Q: What does r2SCAN meta-GGA give for orthorhombic Ni4Ta2O9 (space group Pbcn)?
A: The shear modulus is 78 GPa and the Young's modulus is 206 GPa.

Q: What does r2SCAN+rVV10 give for a (001)-oriented surface of orthorhombic Rb2S3 (dirubidium trisulfide) (space group Cmc21)?
A: The surface energy is 0.3 J/m2.